First-principles data

[DFT-r2SCAN] SrGa5 (P6/mmm): volume = 20.8 Å³ per atom